orthorhombic CoGe (Pnma) by r2SCAN meta-GGA -> volume 13.1 Å³/atom
tetragonal Co3Pd2Cu4H5 (I4/mmm) by r2SCAN meta-GGA -> volume 8.8 Å³/atom